Simulation summary

## KRb2Cu3As2 [R-3m]
DFT-PBEsol results
formation enthalpy: -0.23 eV/atom

## tetragonal Ag2CuCoBa4N2 [I4/mmm, tetragonal]
BEEF-vdW results
formation enthalpy: -0.31 eV/atom

## ScSbSe [I4/mmm]
r2SCAN-L results
formation enthalpy: -1.08 eV/atom

## cubic PtAl3 [Pm-3m, cubic]
MS-B86bl results
formation enthalpy: -0.51 eV/atom

## rhombohedral Ta2SiC [R-3m, rhombohedral]
PET-MAD-S 1.6 (machine-learned potential) results
formation enthalpy: -0.51 eV/atom

## In2Al4AsP3Sb2 [C2]
DFT-PBEsol results
formation enthalpy: -0.27 eV/atom

## monoclinic MoWSiGe3 [Cm, monoclinic]
DFT (r2SCAN) results
formation enthalpy: -0.07 eV/atom

## orthorhombic SnTi5 [Cmmm, orthorhombic]
DFT (LDA) results
remark: doubtful: it includes the strain energy of another functional's geometry
formation enthalpy: -0.20 eV/atom